- KLiNb2O6 [C2], +1.6% biaxial strain in the (001) plane: PBEsol energy relative to the unstrained cell 4.158 meV/atom, mean in-plane stress, positive in tension 3.384 GPa
- cubic perovskite CsSnBr3, +0.8% (001) biaxial strain: PBE+D3(BJ) computed smallest direct gap 0.373 eV
- Ni3Au [Imm2], +1% biaxial strain in the (010) plane: PBEsol density of states within about 0.2 eV of the Fermi level 1.717 states/eV per atom, mean Fermi velocity 1.715 10⁵ m/s, spin polarisation near the Fermi level -76.34 %, largest spin moment on one atom 0.564 μB, energy relative to the unstrained cell 2.854 meV/atom, mean in-plane stress, positive in tension 3.387 GPa
- Ca2TiMnBi4 [No. 115]: r2SCAN (remark: doubtful: it includes the strain energy of another functional's geometry) energy of formation -0.5 eV/atom